According to DFT (PBEsol), InGaPAs (R3m, #160) (+1% (0001) biaxial strain, out-of-plane dimension fixed) has a strain energy per atom of 2.115 meV/atom and an average of the two in-plane principal stresses (tension taken as positive) of 1.477 GPa. According to PET-MAD-S 1.6 (machine-learned potential), an atomically thin sheet of HfZrO4 (uniaxially strained in-plane by -1%, normal to a shortest lattice vector) has a strain energy per atom of 1.519 meV/atom and a uniaxial stress (tension positive) of -1.595 N/m. According to PET-OMAD-S (machine-learned potential), ScIn2AlN4 (P4mm, #99) (+2.4% strain along the [110] axis, no transverse cell relaxation) has a strain energy per atom of 6.016 meV/atom and a uniaxial stress (tension positive) of 6.721 GPa. At the PET-OMat-S (machine-learned potential) level, D022-TiGa3 (-2% uniaxial strain parallel to [110]) shows a strain energy per atom of 4.120 meV/atom and a uniaxial stress (tension positive) of -4.436 GPa. At the DFT (PBEsol) level, Ba2TiZrO6 (P4/mmm, #123) (-1% uniaxial strain parallel to [100]) shows a strain energy per atom of 1.219 meV/atom and a uniaxial stress (tension positive) of -2.675 GPa. At the PET-OMat-S (machine-learned potential) level, Mn5Co3N2 (Pmm2) (+3.6% shear strain between [010] and [100]) shows a strain energy per atom of 2.773 meV/atom and a σ_shear of 2.333 GPa. At the DFT (PBEsol) level, NaCoZr2F11 (C2/m, #12) (-2% uniaxial strain parallel to [010]) (remark: doubtful) shows a strain energy per atom of 2.482 meV/atom. At the DFT (PBE) level, Fe2Ga3Al3 (P2/m, #10) (+1% (001) biaxial strain) shows a strain energy per atom of 1.898 meV/atom and an average of the two in-plane principal stresses (tension taken as positive) of 1.926 GPa. At the Tersoff (force field) level, Ge5Si (Imm2, #44) (-0.5% (001) biaxial strain) shows a strain energy per atom of 0.540 meV/atom and an average of the two in-plane principal stresses (tension taken as positive) of -0.784 GPa. According to DFT (PBEsol), PtCu3Al4 (P4/mmm) (+1.5% biaxial strain in the (001) plane) (remark: doubtful) has a strain energy per atom of 2.175 meV/atom. According to PBE+D3(BJ), InTe (P6_3/mmc, #194) (-0.75% uniaxial strain parallel to [11-20]) has a strain energy per atom of 0.279 meV/atom and a uniaxial stress (tension positive) of -0.338 GPa. According to GFN1-xTB (tight binding), Si2GeSn (P3m1, #156) (+3% (0001) biaxial strain, out-of-plane dimension fixed) has a strain energy per atom of 18.99 meV/atom and an average of the two in-plane principal stresses (tension taken as positive) of 3.708 GPa.